| Crystal | Space group | Theory | a [Å] | b [Å] | Lattice parameter c [Å] |
|---|---|---|---|---|---|
| monoclinic Hg₄MgS₅ | #8 | DFT (PBE) | 7.284 | 4.205 | 17.28 |